triclinic Cu2Ta2O7 [P-1, #2] by r²SCAN+U -> shear modulus G 40 GPa, Young's modulus E 104 GPa
monoclinic Cu2CdSiSeS3 [Cm, #8] by r²SCAN+rVV10 -> shear modulus G 29 GPa, Young's modulus E 78 GPa
cubic TaNi4Al3 [Im-3m, #229] by r²SCAN -> shear modulus G 81 GPa, Young's modulus E 212 GPa
Re2N [P63/mmc] by r²SCAN -> shear modulus G 209 GPa, Young's modulus E 538 GPa